1. (0001) RhPd2In6 surface (P-3m1, #164), 10.8 Å thick: r²SCAN work function 3.95 eV
2. Ta4AuC2As (P-6m2, #187): PET-OMat-S (machine-learned potential) energy of formation -0.53 eV per atom
3. Au3Cu (Pm-3m, #221), Hf incorporated on the Au sublattice, 1 out of 24: r²SCAN substitution energy -1.17 eV
4. TaPt4 (I4/m, #87): PBEsol elastic Debye temperature 303.6 K
5. ErNiC2 (Amm2), (010) surface, 4.5 Å film: PBEsol (remark: doubtful) density of states within about 0.2 eV of the Fermi level 2.117 states/eV per atom
6. Ba5La3S8 (R-3m, #166): HSEsol density of states within about 0.4 eV of the Fermi level 0.267 states/eV per atom
7. (110) ordered InAs0.5Sb0.5 surface (Pmc21, #26), 7.7 Å thick: PBEsol ionization potential 4.74 eV
8. La2Cu9Mn3P7 (P-6), As substituting for P (next to 3 Cu and 6 Mn), 1 in 14: PET-OMat-S (machine-learned potential) (remark: not the ground state) substitution energy 0.51 eV
9. CoIn2 (Fddd), (100) surface, 5.2 Å film: HSE06 work function 4.10 eV
10. Mo2WPt6Cu3 (Cmmm, #65): PET-OMat-S (machine-learned potential) volume 14.6 Å³ per atom
11. Ga4BAs4Sb (R3m), (11-20) surface, 3.9 Å film: HSE06 (remark: doubtful: it includes the strain energy of another functional's geometry) surface energy 0.35 J/m²
12. HgGa4P4Se (R3m), (11-20) surface, 3.9 Å film: PBEsol ionization potential 5.67 eV
13. Ca3Ag6Sn5Si (Fmm2, #42): r²SCAN density 6.507 g/cm³, mean distance to the nearest neighbour 2.808 Å, lattice constant a 6.372 Å, lattice constant b 19.25 Å, lattice constant c 11.56 Å, mean distance from Si to its 5 nearest neighbours 2.570 Å
14. BaPdGe2 (R-3m), (11-20) surface, 4.3 Å film: r²SCAN surface energy 0.75 J/m²
15. BaPdSn (P213), neutral Sn interstitial, 24-atom cell: PBEsol density of states within about 0.4 eV of the Fermi level 0.454 states/eV per atom
16. PbCd5S3Te3 (Cm, #8), neutral vacant Cd site (site 4 of 5), 36-atom supercell, elemental reference states: PBEsol (remark: doubtful) defect formation energy 1.96 eV